Computed values

We ran mBEEF on a neutral nickel vacancy (11-fold site) in hexagonal Ni₆HfGe₄ in P6̄m2 (supercell of 33 atoms) and found that its electronic DOS in a window of about ±0.4 eV centered on the Fermi energy is 0.501 states/eV per atom.

When tetragonal Y₂MnNi₄P₃ in P4̄m2 is calculated with PBEsol, the electronic DOS in a window of about ±0.4 eV centered on the Fermi energy is 0.626 states/eV per atom, the spin polarization P close to the Fermi level is 7.03 % and the largest local spin magnetic moment μ_spin is 2.870 μ_B.

When neutral aluminum on the silver site in tetragonal BaAgAlGe₂ in I4̄m2 (supercell of 25 atoms) is calculated with PBEsol, the electronic DOS in a window of about ±0.4 eV centered on the Fermi energy is 0.389 states/eV per atom.

When indium-site germanium (site 2 of 2) in trigonal La₉In₃O₂ in P3̄m1 (substitution level 1/6) is calculated with r2SCAN, the electronic DOS in a window of about ±0.4 eV centered on the Fermi energy is 0.897 states/eV per atom.

When a neutral S vacancy (site 2 of 2) in Hf3S4Te2 in P-3m1 (36-atom cell) is calculated with TASK, the electronic DOS in a window of about ±0.4 eV centered on the Fermi energy is 0.163 states/eV per atom.

We ran HISS on a neutral silver vacancy in tetragonal Ca₃PdAg₂ in P4/mmm (supercell of 24 atoms) and found that its electronic DOS in a window of about ±0.4 eV centered on the Fermi energy is 0.448 states/eV per atom.

When neutral iron on the platinum site in cubic MoFe₄Pt in F4̄3m (supercell of 24 atoms) is calculated with r2SCAN+rVV10 (remark: doubtful), the electronic DOS in a window of about ±0.4 eV centered on the Fermi energy is 0.749 states/eV per atom, the spin polarization P close to the Fermi level is -28.17 %, the cell spin magnetic moment is 36.3 μ_B and the largest local spin magnetic moment μ_spin is 3.091 μ_B.

When a neutral iridium vacancy in rhombohedral Mg₂IrAl₃ in R3̄m (supercell of 24 atoms) is calculated with MS-PBEl, the electronic DOS in a window of about ±0.4 eV centered on the Fermi energy is 0.330 states/eV per atom.

When monoclinic TaV₃B₄ in Cm is calculated with r2SCAN, the electronic DOS in a window of about ±0.4 eV centered on the Fermi energy is 0.301 states/eV per atom and the mixing enthalpy with respect to Cmcm TaB and Cmcm VB is 39.24 meV atom⁻¹.

We ran r2SCAN on a neutral Pt vacancy (5-fold site) in La2RuPt3As4 in P-4m2 (30-atom cell) and found that its electronic DOS in a window of about ±0.4 eV centered on the Fermi energy is 0.539 states/eV per atom.

We ran r2SCAN on cubic Co₃Al in Fm3̄m and found that its electronic DOS in a window of about ±0.4 eV centered on the Fermi energy is 0.784 states/eV per atom, its spin polarization P close to the Fermi level is -59.88 % and its largest local spin magnetic moment μ_spin is 2.074 μ_B.

We ran r2SCAN on a neutral Si vacancy (site 1 of 4) in Sn4Si4C5Ge3 in P1 (32-atom cell) and found that its electronic DOS in a window of about ±0.4 eV centered on the Fermi energy is 0.142 states/eV per atom.

When AgCuIn4 in Cccm is calculated with r2SCAN, the electronic DOS in a window of about ±0.4 eV centered on the Fermi energy is 0.337 states/eV per atom.

We ran HISS on D022 TaPd3 in I4/mmm and found that its electronic DOS in a window of about ±0.4 eV centered on the Fermi energy is 0.258 states/eV per atom.

When monoclinic Zn₂Pt₁₉Ag₁₅ in Cm (two widely spaced dopants) is calculated with HSE06, the electronic DOS in a window of about ±0.4 eV centered on the Fermi energy is 0.514 states/eV per atom.

We ran optB86b-vdW on gold-site platinum (11-fold site) in hexagonal Au₄Ag₇ in P6̄m2 (substitution level 1/16) and found that its electronic DOS in a window of about ±0.4 eV centered on the Fermi energy is 0.288 states/eV per atom.

When tellurium-site phosphorus (site 4 of 5) in trigonal Pt₅S₂Se₃Te₅ in P3m1 (substitution level 1/15) is calculated with r2SCAN+D3(BJ), the electronic DOS in a window of about ±0.4 eV centered on the Fermi energy is 0.277 states/eV per atom.

We ran MS-PBEl on neutral hydrogen in an interstitial position in tetragonal Ba₂In₇Al in P4̄m2 (supercell of 40 atoms) and found that its electronic DOS in a window of about ±0.4 eV centered on the Fermi energy is 0.283 states/eV per atom.

When a neutral silver vacancy (site 5 of 5) in tetragonal Ag₁₂Zn₃Ga in P4/mmm (supercell of 32 atoms) is calculated with r2SCAN, the electronic DOS in a window of about ±0.4 eV centered on the Fermi energy is 0.272 states/eV per atom.

When skutterudite BaPt₄Ge₁₂ is calculated with PBEsol, the electronic DOS in a window of about ±0.4 eV centered on the Fermi energy is 0.475 states/eV per atom.

We ran optB88-vdW on iridium-site lutetium in trigonal IrSn in P3̄m1 (substitution level 1/18) and found that its electronic DOS in a window of about ±0.4 eV centered on the Fermi energy is 0.446 states/eV per atom.

When nitrogen-site carbon (next to 3 Hf and 3 Mo) in trigonal HfZr₂MoN₄ in P3m1 (substitution level 1/16) is calculated with r2SCAN, the electronic DOS in a window of about ±0.4 eV centered on the Fermi energy is 0.476 states/eV per atom.

When sulfur-site arsenic in a sheet of NbS₂ (substitution level 1/24) is calculated with LDA, the electronic DOS in a window of about ±0.4 eV centered on the Fermi energy is 0.397 states/eV per atom.

We ran rVV10 on a neutral niobium vacancy (site 4 of 4) in rhombohedral Nb₄MoS₁₀ in R3m (supercell of 45 atoms) and found that its electronic DOS in a window of about ±0.4 eV centered on the Fermi energy is 0.502 states/eV per atom.